Computed values

Hg3AsCl2Br in Pm, no. 6 / PBEsol (remark: doubtful) / average volume per atom: 30.2 Å3/atom